At the PET-MAD-S 1.6 (machine-learned potential) level, Al7PAs4Sb2 (space group R3m) shows a formation energy of -0.49 eV atom⁻¹.
At the r²SCAN level, Zr₄PtCu (space group Cmmm) shows a formation energy of -0.46 eV atom⁻¹.
At the r2SCAN+rVV10 level, Sr₂CaWO₆ (space group C2/m) shows a formation energy of -3.11 eV atom⁻¹.
At the GGA-PBEsol level, Ti₄NiGaC₂ (space group P6̄m2) shows a formation energy of -0.69 eV atom⁻¹.
At the r²SCAN level, AgSbS (space group C2/m) shows a formation energy of -0.06 eV atom⁻¹.
At the HSE06 level, Ti₆Zn₂C (space group P4/mmm) shows a formation energy of -0.34 eV atom⁻¹.
According to PET-OMat-S (machine-learned potential), Ga₂AsBi (space group I4̄2d) has a formation energy of -0.12 eV atom⁻¹.
According to MACE-MPA-0 (machine-learned potential), NaLa₂NbO₆ (space group R3) has a formation energy of -3.11 eV atom⁻¹.
According to optB88-vdW, half-Heusler LiInGe has a formation energy of -0.22 eV atom⁻¹.
At the r2SCAN+D3(BJ) level, Ag4TeSe (space group P4mm) shows a formation energy of -0.04 eV atom⁻¹.
At the r²SCAN level, TaHfInC (space group P6̄m2) shows a formation energy of -0.67 eV atom⁻¹.
According to GGA-PBEsol, CaPdZn (space group Imma) has a formation energy of -0.58 eV atom⁻¹.
At the r²SCAN level, Ba₂CaLaSb₂ (space group P4̄m2) shows a formation energy of -0.99 eV atom⁻¹.
At the PBEsol+D3(BJ) level, In2AlGa2P4As (space group Cm) (remark: doubtful: it includes the strain energy of another functional's geometry) shows a formation energy of -0.28 eV atom⁻¹.
At the RPA@r2SCAN level, LaPdBi (space group F-43m) shows a formation energy of -1.07 eV atom⁻¹.
At the LDA level, LaIrAl₆ (space group P4/mmm) shows a formation energy of -0.54 eV atom⁻¹.